Computed values

Calculations on in-plane migration of the substitutional P plus Al-site vacancy pair along the Σ3 (111)[11̄0] symmetric tilt boundary of RhAl with the CsCl structure with RPBE (remark: not checked against measurements) yield an E_seg relative to the same defect in bulk RhAl (negative = bound) of -1.65 eV.